DFT results

* Ni4Au2CuAg2 [C2/m]: hybrid DFT (HSE06) (remark: doubtful: it includes the strain energy of another functional's geometry) alloy formation enthalpy from the C2/m parent compounds Ni4Au2Ag3 and Ni4Au2Cu3 7.059 meV atom⁻¹